adsorbed TiCl4 on hydroxylated bixbyite-type In2O3(111), 3.4 bridging OH/nm², molecularly adsorbed at 0.56 per nm² | r²SCAN+rVV10 (remark: a bond of the surface opens) | length of the shortest adsorbate-to-surface Cl-In bond: 2.67 Å | length of the shortest adsorbate-to-surface Ti-O bond: 1.67 Å | minimum H-bond length, surface O-H···Cl (H···acceptor distance): 2.58 Å | maximum change in Ti–Cl bond length upon adsorption: 0.339 Å
TiCl4 adsorbed on the amorphous InGaZnO4 surface carrying 6.9 OH per square nanometre, molecularly adsorbed at 0.86 per nm² | r²SCAN+rVV10 (remark: one small patch, and a learned potential made the glass; the surface is metastable, as it has a lower form; a bond of the surface opens) | length of the shortest adsorbate-to-surface Cl-In bond: 2.52 Å | length of the shortest adsorbate-to-surface Ti-O bond: 1.69 Å | minimum H-bond length, surface O-H···Cl (H···acceptor distance): 2.42 Å | maximum change in Ti–Cl bond length upon adsorption: 0.317 Å